Simulation summary

| Compound | Space group | Case | Functional | Remark | Result |
|---|---|---|---|---|---|
| half-Heusler MgLiN(110) surface | - | 5.3 Å slab | WC | - | ionisation energy 3.7 eV |
| CuPd(11-20) surface | R-3m | 9.4 Å slab | PBEsol | doubtful | D(E) averaged from about 0.2 eV below to about 0.2 eV above E_F 0.507 states/eV per atom |
| Ca2ZnSi2O7 | P-421m | Al substituting for Zn, 1 in 4 | HSE06 | - | theoretical largest E_g near the Fermi energy 5.707 eV; theoretical electronic gap between occupied and empty levels 0.000 eV |
| MgYNi2Si2 | P-3m1 | (11-20) surface, 4.0 Å film | MGGAC | - | D(E) averaged from about 0.2 eV below to about 0.2 eV above E_F 0.665 states/eV per atom |
| ZrRb₂Br₆ | - | (111)-oriented slab, thickness: approx. 12 Å, indexing: ordered cell | HSE06 | - | theoretical bandgap energy 3.9 eV |
| Hf5MoCu2 | Fmmm | - | PBEsol | doubtful: the cells may differ in a second way, such as a distortion that only some of them made, so their differences needn't come from the stated change | unit cell dimension a 6.278 Å; unit cell dimension b 6.827 Å; length of lattice vector c 13.33 Å; average distance from each atom to its closest neighbor 2.828 Å |
| CuMo₄Nb₅(110) surface | P4/mmm | 9.1 Å slab | r2SCAN | - | D(E) averaged from about 0.2 eV below to about 0.2 eV above E_F 0.901 states/eV per atom |
| PbSn₂Cd₃As₃Sb₃ | Cm | - | r2SCAN | - | E_form -0.1 eV/atom |
| Ga₂S₂Te | R-3m | two-dimensional crystal, 1 ML | r²SCAN+D4 | - | electron work function 5.4 eV |
| AlAu₆MgBa₂ | R-3m | Sr dopant on a Ba site, sublattice concentration 1/6 | PBEsol | - | unit cell dimension a 6.858 Å; length of lattice vector c 17.93 Å; avg. dopant–NN distance (16 neighbors) 3.705 Å; atomic volume change ΔΩ/Ω_0 -0.523 % |
| Sc₂SbSe | C2/m | - | optPBE-vdW | - | V/N 23 A^3/atom |
| Ti₂WHfO₈(100) surface | Cmmm | 9.9 Å slab | HSE06 | doubtful: the cells may differ in a second way, such as a distortion that only some of them made, so their differences needn't come from the stated change | D(E) averaged from about 0.2 eV below to about 0.2 eV above E_F 0.203 states/eV per atom |
| SrPtGa3 | Cmcm | (100) surface, 12.6 Å film | r2SCAN | - | surface energy per unit area 1.2 J/m² |
| Zr₆HfSc | P-6m2 | neutral Zr interstitial, 24 atoms/cell | r2SCAN | - | D(E) averaged from about 0.4 eV below to about 0.4 eV above E_F 0.986 states/eV per atom |
| RbO₈ | P-1 | - | LDA | doubtful: it includes the strain energy of another functional's geometry | E_form -0.7 eV/atom |
| KGeTe₃ | P-1 | - | DD-r²SCANH | - | theoretical largest E_g near the Fermi energy 1.323 eV; theoretical electronic gap between occupied and empty levels 1.323 eV |